Simulation summary

At the ωB97M-V/C-PCM//B3LYP-D4 level, the cleavage of the Ga–O bond in the Ga(OH)2(H2O)–OIn(OH)2(H2O) cluster (a model of In, Ga, Zn or Sn oxide, e.g. IGZO or ITO) by aqueous H3PO4 (extra explicit waters: 3, etchant: 1 M, path: new group binds to the metal first) (remark: this method missed its lab check; the change with temperature is unreliable; the metal has fewer neighbors than in many solids, so may react far more easily than its film; the metal may hold too few waters; ωB97M-V's barriers on metals are below measured ones; forms with a further bridge, which can be much lower, were left out) shows a log10 of the Eyring rate per bond in s⁻¹ (80 °C, 1 mol/L of etchant) of 7.4 and a log10 of the Eyring rate per bond in s⁻¹ (160 °C, 1 mol/L of etchant) of 8.4. At the r2SCAN-D4/SMD//B3LYP-D4 level, the Si-O bond-breaking step in wet etching of a silylated oxide or low-k film by aqueous HF2⁻ (cluster model Si(CH3)3-OSi(OH)3) (3 additional explicit water molecules, 1 M etchant, associative mechanism) (remark: this method missed its lab check; the change with temperature is unreliable) shows a log10 of the Eyring rate per bond in s⁻¹ (80 °C, 1 mol/L of etchant) of -0.6. At the LC-ωPBE-D3(BJ)/SMD//B3LYP-D4 level, Si–Cl bond cleavage in SiH3-Cl by F⁻ in aqueous solution (3 additional explicit water molecules, 1 M etchant, associative mechanism) (remark: this method missed its lab check; the change with temperature is unreliable; rough, as its top isn't a saddle) shows a log10 of the Eyring rate per bond in s⁻¹ (80 °C, 1 mol/L of etchant) of 7.1. At the LC-ωPBE-D3(BJ)/SMD//B3LYP-D4 level, the Zn-O cleavage step in wet etching of In, Ga, Zn or Sn oxide (e.g. IGZO or ITO) with aqueous H3PO4 (cluster model Zn(OH)(H2O)2-OGa(OH)2(H2O)) (extra explicit waters: 3, etchant: 1 M, path: new group binds to the metal first) (remark: this method missed its lab check; the change with temperature is unreliable; the metal has fewer neighbors than in many solids, so may react far more easily than its film; the metal may hold too few waters; ωB97M-V's barriers on metals are below measured ones; forms with a further bridge, which can be much lower, were left out) shows a log10 of the Eyring rate per bond in s⁻¹ (80 °C, 1 mol/L of etchant) of 10.9 and a log10 of the Eyring rate per bond in s⁻¹ (160 °C, 1 mol/L of etchant) of 11.2. At the PBE0-D3(BJ)/SMD//B3LYP-D4 level, the aqueous cleavage of the Ge-H bond of GeH(GeH3)2-H (a cluster model of germanium) by water (helped by F⁻) (3 further explicit waters, etchant at 1 mol/L, direct path with no adduct) (remark: this method missed its lab check; the change with temperature is unreliable; ωB97M-V's barriers for Ge and SiGe are far above those from measured etch rates) shows a log10 of the Eyring rate per bond in s⁻¹ (80 °C, 1 mol/L of etchant) of -11.0. According to ωB97M-V/C-PCM//B3LYP-D4, the aqueous VO(OH)2-OVO(OH)2 + HCl reaction (V–O cleavage, V2O5 cluster model) (microsolvated by 3 additional H2O, c(preassociated etchant) = 1 mol/L, entering ligand first adds to the metal center) (remark: this method missed its lab check; the change with temperature is unreliable; the metal has fewer neighbors than in many solids, so may react far more easily than its film; the metal may hold too few waters; ωB97M-V's barriers on metals are below measured ones; forms with a further bridge, which can be much lower, were left out) has a log10 of the Eyring rate per bond in s⁻¹ (80 °C, 1 mol/L of preassociated etchant) of 3.6. At the DLPNO-CCSD(T)/CBS//B3LYP-D4 plus ωB97M-V/SMD solvation level, the aqueous cleavage of the Si-Si bond of Si(OH)3-SiH3 (a cluster model of silicon) by H2F3⁻ (3 further explicit waters, etchant at 1 mol/L, associative path) (remark: this method missed its lab check; the change with temperature is unreliable) shows a log10 of the Eyring rate per bond in s⁻¹ (80 °C, 1 mol/L of etchant) of 2.8. At the DLPNO-CCSD(T)/CBS//B3LYP-D4 plus ωB97M-V/SMD solvation level, the aqueous cleavage of the Si-N bond of SiF3-NH2 (a cluster model of silicon nitride) by HF2⁻ (3 further explicit waters, etchant at 1 mol/L, associative path) (remark: this method missed its lab check; the change with temperature is unreliable; another path, with a much lower barrier, may be taken instead; ωB97M-V's Si-N barriers are far below those from measured etch rates) shows a log10 of the Eyring rate per bond in s⁻¹ (80 °C, 1 mol/L of etchant) of 6.5. According to r2SCAN-D4/SMD//B3LYP-D4, the SiH2(OH)-Ge(SiH3)3 + H2O2 reaction in water (Si–Ge bond oxidation, cluster model of SiGe) (1 M etchant, +3 explicit H2O, multi-step oxidation) (remark: this method missed its lab check; the change with temperature is unreliable; ωB97M-V's barriers for Ge and SiGe are far above those from measured etch rates) has a log10 of the Eyring rate per bond in s⁻¹ (80 °C, 1 mol/L of etchant) of 2.4. According to r2SCAN-D4/SMD//B3LYP-D4, Si–O bond cleavage by HF in the low-k organosilicate cluster model Si(CH3)2(OH)-OSiH3 in aqueous solution (3 additional explicit water molecules, 1 M etchant, associative mechanism) (remark: this method missed its lab check; the change with temperature is unreliable) has a log10 of the Eyring rate per bond in s⁻¹ (80 °C, 1 mol/L of etchant) of 0.5. At the LC-ωPBE-D3(BJ)/SMD//B3LYP-D4 level, NH2O⁻-induced Si–O bond scission in Si(OSiH3)2(CH3)–OSiH3 (low-k OSG cluster model) in aqueous solution (3 additional explicit water molecules, 1 M etchant, associative mechanism) (remark: this method missed its lab check; the change with temperature is unreliable) shows a log10 of the Eyring rate per bond in s⁻¹ (80 °C, 1 mol/L of etchant) of 3.6. According to PBE0-D3(BJ)/SMD//B3LYP-D4, the aqueous Ge(OH)3-OGe(OH)3 + H3PO4 reaction (Ge–O cleavage, GeO2 cluster model) (3 additional explicit water molecules, 1 M etchant, associative mechanism) (remark: this method missed its lab check; the change with temperature is unreliable) has a log10 of the Eyring rate per bond in s⁻¹ (80 °C, 1 mol/L of etchant) of 6.3 and a log10 of the Eyring rate per bond in s⁻¹ (160 °C, 1 mol/L of etchant) of 5.1. According to LC-ωPBE-D3(BJ)/SMD//B3LYP-D4, the aqueous cleavage of the Ge-H bond of GeH(SiH3)2-H (a cluster model of SiGe) by OH⁻ (3 further explicit waters, etchant at 1 mol/L, direct path with no adduct) (remark: this method missed its lab check; the change with temperature is unreliable; ωB97M-V's barriers for Ge and SiGe are far above those from measured etch rates) has a log10 of the Eyring rate per bond in s⁻¹ (80 °C, 1 mol/L of etchant) of -7.7. According to PBE0-D3(BJ)/SMD//B3LYP-D4, the aqueous cleavage of the Si-O bond of Si(OSi(OH)3)2(OH)-OSi(OH)3 (a cluster model of SiO2) by HF with H3O⁺ (3 further explicit waters, etchant at 1 mol/L, its parts already together, associative path) (remark: this method missed its lab check; the change with temperature is unreliable) has a log10 of the Eyring rate per bond in s⁻¹ (80 °C, 1 mol/L of preassociated etchant) of 1.1. According to r2SCAN-D4/SMD//B3LYP-D4, Si-Si bond oxidation by H2O2 in water (silicon cluster model SiH2(SiH3)-SiH3) (1 M etchant, +3 explicit H2O, multi-step oxidation) (remark: this method missed its lab check; the change with temperature is unreliable) has a log10 of the Eyring rate per bond in s⁻¹ (80 °C, 1 mol/L of etchant) of -2.8. At the ωB97M-V/C-PCM//B3LYP-D4 level, Si–C bond cleavage in the SiC or SiCO cluster model Si(OH)2F-CH2SiH3 by HF2⁻ in aqueous solution (3 additional explicit water molecules, 1 M etchant, associative mechanism) (remark: this method missed its lab check; the change with temperature is unreliable) shows a log10 of the Eyring rate per bond in s⁻¹ (80 °C, 1 mol/L of etchant) of -10.0. According to PBE0-D3(BJ)/SMD//B3LYP-D4, the aqueous cleavage of the In-N bond of In(OH)2(H2O)-NHIn(OH)2(H2O) (a cluster model of InN) by H2O2 (keeping its O-O bond) (extra explicit waters: 3, etchant: 1 M, path: new group binds to the metal first) (remark: this method missed its lab check; the change with temperature is unreliable; the metal has fewer neighbors than in many solids, so may react far more easily than its film; the metal may hold too few waters; ωB97M-V's barriers on metals are below measured ones; forms with a further bridge, which can be much lower, were left out) has a log10 of the Eyring rate per bond in s⁻¹ (80 °C, 1 mol/L of etchant) of 3.3. According to LC-ωPBE-D3(BJ)/SMD//B3LYP-D4, the aqueous cleavage of the Si-F bond of Si(OSiH3)2(OH)-F (a cluster model of fluorinated SiO2) by water (+3 explicit H2O, pure H2O, associative) (remark: this method missed its lab check; the change with temperature is unreliable) has a log10 of the Eyring rate per bond in s⁻¹ (80 °C, in pure water) of 2.1 and a log10 of the Eyring rate per bond in s⁻¹ (160 °C, in pure water) of 2.3. According to PBE0-D3(BJ)/SMD//B3LYP-D4, the aqueous cleavage of the Hf-O bond of Hf(OH)3-OZr(OH)3 (a cluster model of doped or mixed HfO2) by HCl (microsolvated by 3 additional H2O, c(preassociated etchant) = 1 mol/L, entering ligand first adds to the metal center) (remark: this method missed its lab check; the change with temperature is unreliable; the metal has fewer neighbors than in many solids, so may react far more easily than its film; the metal may hold too few waters; ωB97M-V's barriers on metals are below measured ones; forms with a further bridge, which can be much lower, were left out) has a log10 of the Eyring rate per bond in s⁻¹ (80 °C, 1 mol/L of preassociated etchant) of 3.4. According to r2SCAN-D4/SMD//B3LYP-D4, the aqueous cleavage of the Si-O bond of Si(OH)2-O in the ring Si(OH)2O(SiH2O)2 (a cluster model of strained SiO2) by HF (3 further explicit waters, etchant at 1 mol/L, associative path) (remark: this method missed its lab check; the change with temperature is unreliable) has a log10 of the Eyring rate per bond in s⁻¹ (80 °C, 1 mol/L of etchant) of 4.5. According to PBE0-D3(BJ)/SMD//B3LYP-D4, the aqueous cleavage of the Si-As bond of SiH2(OH)-AsH2 (a cluster model of arsenic-doped silicon) by HF2⁻ (3 additional explicit water molecules, 1 M etchant, associative mechanism) (remark: this method missed its lab check; the change with temperature is unreliable) has a log10 of the Eyring rate per bond in s⁻¹ (80 °C, 1 mol/L of etchant) of 4.5. According to DLPNO-CCSD(T)/CBS//B3LYP-D4 plus ωB97M-V/SMD solvation, Si–Si bond breaking by F⁻ attack on Si(SiH3)(OH)2-SiH3 in water (cluster model for Si) (3 additional explicit water molecules, 1 M etchant, associative mechanism) (remark: this method missed its lab check; the change with temperature is unreliable) has a log10 of the Eyring rate per bond in s⁻¹ (80 °C, 1 mol/L of etchant) of 3.7. According to DLPNO-CCSD(T)/CBS//B3LYP-D4 plus ωB97M-V/SMD solvation, aqueous hydrolysis of the silicon–nitrogen bond by H2O in silicon nitride modeled as the Si(NHSiH3)2(NH2)-NH2 cluster (+3 explicit H2O, pure H2O, associative) (remark: this method missed its lab check; the change with temperature is unreliable; ωB97M-V's Si-N barriers are far below those from measured etch rates) has a log10 of the Eyring rate per bond in s⁻¹ (80 °C, in pure water) of -2.1 and a log10 of the Eyring rate per bond in s⁻¹ (160 °C, in pure water) of -0.9. At the LC-ωPBE-D3(BJ)/SMD//B3LYP-D4 level, aqueous-phase B–O bond scission by OH⁻ in the borosilicate glass model cluster [B(OH)F2-OSiH3]⁻ (dissociative reaction path, 1 M etchant, 3 added explicit waters) (remark: this method missed its lab check; the change with temperature is unreliable; continuum solvation is poor at so high a charge) shows a log10 of the Eyring rate per bond in s⁻¹ (80 °C, 1 mol/L of etchant) of -4.1. At the ωB97M-V/C-PCM//B3LYP-D4 level, the aqueous cleavage of the Si-Ge bond of SiH(GeH3)2-GeH3 (a cluster model of SiGe) by F⁻ (3 further explicit waters, etchant at 1 mol/L, associative path) (remark: this method missed its lab check; the change with temperature is unreliable; ωB97M-V's barriers for Ge and SiGe are far above those from measured etch rates) shows a log10 of the Eyring rate per bond in s⁻¹ (80 °C, 1 mol/L of etchant) of -1.1. At the ωB97M-V/C-PCM//B3LYP-D4 level, Ge–Ge bond cleavage in the SiGe cluster model Ge(SiH3)2(OH)-GeH3 by OH⁻ in aqueous solution (3 additional explicit water molecules, 1 M etchant, associative mechanism) (remark: this method missed its lab check; the change with temperature is unreliable; ωB97M-V's barriers for Ge and SiGe are far above those from measured etch rates) shows a log10 of the Eyring rate per bond in s⁻¹ (80 °C, 1 mol/L of etchant) of -0.8. At the r2SCAN-D4/SMD//B3LYP-D4 level, the rupture of the Si–Cl bond on acid (H3O⁺) hydrolysis of SiCl(OH)2-Cl in water (3 additional explicit water molecules, 1 M etchant, associative mechanism) (remark: this method missed its lab check; the change with temperature is unreliable; probably too high, as the hydronium must stay beside the bond) shows a log10 of the Eyring rate per bond in s⁻¹ (80 °C, 1 mol/L of etchant) of 1.1 and a log10 of the Eyring rate per bond in s⁻¹ (160 °C, 1 mol/L of etchant) of 1.5. According to ωB97M-V/C-PCM//B3LYP-D4, aqueous-phase Si–O bond scission in the SiO2 cluster model Si(OSiH3)3-OH by CH3COOH (3 additional explicit water molecules, 1 M etchant, associative mechanism) (remark: this method missed its lab check; the change with temperature is unreliable) has a log10 of the Eyring rate per bond in s⁻¹ (80 °C, 1 mol/L of etchant) of 1.3. According to r2SCAN-D4/SMD//B3LYP-D4, the aqueous oxidation of the Si-C bond of Si(OH)3-CH2SiH3 (a cluster model of SiC or SiCO) by HO2⁻ (1 M etchant, +3 explicit H2O, multi-step oxidation) (remark: this method missed its lab check; the change with temperature is unreliable) has a log10 of the Eyring rate per bond in s⁻¹ (80 °C, 1 mol/L of etchant) of 1.6. According to r2SCAN-D4/SMD//B3LYP-D4, Si–O bond cleavage by H3PO4 in the low-k organosilicate cluster model Si(OSiH3)(CH3)2-OSiH3 in aqueous solution (direct reaction in 1 M etchant without forming an adduct, 3 extra explicit solvent waters) (remark: this method missed its lab check; the change with temperature is unreliable) has a log10 of the Eyring rate per bond in s⁻¹ (80 °C, 1 mol/L of etchant) of -2.4 and a log10 of the Eyring rate per bond in s⁻¹ (160 °C, 1 mol/L of etchant) of -1.6. According to LC-ωPBE-D3(BJ)/SMD//B3LYP-D4, the breaking of the silicon–silicon bond in SiH3-SiH3 (a molecular model of silicon) by the HF2⁻ ion in water (3 additional explicit water molecules, 1 M etchant, associative mechanism) (remark: this method missed its lab check; the change with temperature is unreliable) has a log10 of the Eyring rate per bond in s⁻¹ (80 °C, 1 mol/L of etchant) of -5.0. According to r2SCAN-D4/SMD//B3LYP-D4, the Si–N scission reaction between F⁻ and a water-solvated silicon nitride cluster (Si(OH)3-NHSiF3) (3 additional explicit water molecules, 1 M etchant, associative mechanism) (remark: this method missed its lab check; the change with temperature is unreliable; ωB97M-V's Si-N barriers are far below those from measured etch rates) has a log10 of the Eyring rate per bond in s⁻¹ (80 °C, 1 mol/L of etchant) of 1.5.